Simulation summary

According to vdW-DF-C09, W2MoVS8 [Pmm2, #25] (+2% uniaxial strain along [001], other dimensions held) has a density of states within about 0.4 eV of the Fermi energy of 0.236 states/eV per atom. According to DFT-PBEsol, TaCuAl [Amm2, #38] (at 6 GPa) has a density of states within about 0.4 eV of the Fermi energy of 0.553 states/eV per atom.